formula & symmetry & theory & result \\
\hline
TlBi2F7 & P21/c & r²SCAN+rVV10 & mass density 7.64 g/cc; decomposition energy (negative if stable) 59 meV atom⁻¹; atomization energy per atom 3.83 eV/atom \\
HfZr$_4$C$_4$ & I4/m & r²SCAN & bulk elastic modulus 191 GPa \\